We ran ωB97M-V without VV10//ωB97X-D3(BJ) on gaseous Hf(MeCp)(NMe2)3 (name: tris(dimethylamido)(methylcyclopentadienyl)hafnium) and found that its dipole moment is 0.61 D.